When a neutral H interstitial defect ($\mathrm{H_{i}}$) in tetragonal Zn$_{2}$TiO$_{4}$ (28-atom host supercell) is calculated with r2SCAN meta-GGA, the net spin magnetic moment per cell is 1 μ_B and the largest on-site spin moment is 0.472 μ_B.

When Nb at the Sn position (NbSn) (next to 3 S and 3 Se) in ordered SnS$_{1.25}$Se$_{0.75}$ (R3m, No. 160) (substituted fraction x = 1/8) is calculated with BLYP (remark: doubtful: it includes the strain energy of another functional's geometry), the substitutional energy is -1.63 eV.